DFT results

Q: What does rVV10 give for tetragonal Co2CrSe4 (space group P-42m)?
A: The density of states within about 0.2 eV of the Fermi level is 0.789 states/eV per atom, the spin polarisation near the Fermi level is 56.75 %, the shear modulus (Hill average) is 11.32 GPa, the Young's modulus (Hill average) is 30.26 GPa, the elastic constant C11 is 81.52 GPa and the elastic constant C12 is 9.89 GPa.

Q: What does rVV10 give for rhombohedral K2HfI6 (space group R-3)?
A: The volume is 40.8 Å³/atom.

Q: What does N12 give for tetragonal Cu2HgTiS4 (space group I-42m)?
A: The energy of formation is -0.52 eV/atom.

Q: What does r²SCAN-L give for trigonal Cu3O (space group P-31m) (at 3 GPa)?
A: The volume is 10.7 Å³/atom.